According to r2SCAN, GaPtMg$_3$ (P2$_1$/c) has a mean Bader basin volume (Mg) of 7.1 Å³, a mean Bader basin volume (Pt) of 40.3 Å³ and a mean Bader basin volume (Ga) of 32.5 Å³.
At the r2SCAN level, Au$_4$Si (Im-3m) shows an energy of formation of 0.00 eV/atom.
At the HSE06 level, PuCa$_2$BaCl$_8$ (P2/m) shows a calculated band gap of 1.63 eV.
According to r2SCAN+U, MnFr$_2$F$_6$ (Fm-3m) has a Curie Weiss temperature of -0.71 K.
According to r2SCAN, BeBaH$_4$ (P4$_2$/nmc) has an electrons per atom (filled shells, Ba 5p) of 6.0, a band centre from the valence band top (filled shells, Ba 5p) of -11.15 eV, an electrons per atom (filled shells, H 1s) of 1.2 and a band centre from the valence band top (filled shells, H 1s) of -1.73 eV.
According to r2SCAN, Sn$_3$Ni$_2$ (R-3c) has a nearest neighbours (Ni–Sn) of 2.54 Å.
According to r2SCAN, Sc$_7$BCl$_{12}$ (R3) has a field gradient Vzz (B) of 0.019 ×10²¹ V/m², a field gradient's asymmetry (B) of 0.00, a quadrupole coupling size (B) of 0.019 MHz and a highest NQR line (B) of 0.009 MHz.
At the r2SCAN level, Sc$_4$CTe$_2$S (P2/m) shows a plasma frequency of 2.45 eV, a rms Fermi velocity of 3.39 ×10⁵ m/s, a resistivity times mean free path of 29.4 ×10⁻¹⁶ Ω m², a lowest plasma frequency of 1.45 eV, a highest plasma frequency of 2.86 eV and a resistivity times mean free path along best axis of 22.2 ×10⁻¹⁶ Ω m².